* AuCu5Sn4 in P1, neutral missing Cu atom (next to 4 Cu and 6 Sn), 30-atom cell, from the pure elements: GGA-PBEsol ΔE_f 0.23 eV
* ScGaAlN3 in Cmc21, neutral Sc-on-Al antisite defect, 24-atom cell, from the pure elements: HSE (remark: doubtful: it includes the strain energy of another functional's geometry) ΔE_f -0.23 eV
* TaW3S4Se4 in Imm2, neutral missing W atom (next to 4 S and 2 Se), 24-atom cell, from the pure elements: r²SCAN (remark: doubtful: it includes the strain energy of another functional's geometry) ΔE_f 4.36 eV
* Pd3Tl2Se2 in R-3m, neutral missing Pd atom, 28-atom cell, from the pure elements: MACE-MPA-0 (machine-learned potential) ΔE_f 0.67 eV
* CaGa3Al in I4mm, neutral Ca vacancy, 25-atom cell, from the pure elements: r²SCAN ΔE_f 2.57 eV
* Y5Ir3 in Cc, neutral Ir-on-Y antisite (6-fold site), 32-atom cell, Y-rich: HSE (remark: doubtful: it includes the strain energy of another functional's geometry) ΔE_f 3.08 eV
* BiSeBr, neutral missing Bi atom in a sheet, 36-atom cell, from the pure elements: HSE ΔE_f 4.43 eV
* Rh2CoAl3 in P4/mmm, neutral Rh-on-Co antisite defect, 24-atom cell, from the pure elements: OFR2 (remark: doubtful: it includes the strain energy of another functional's geometry) ΔE_f -0.88 eV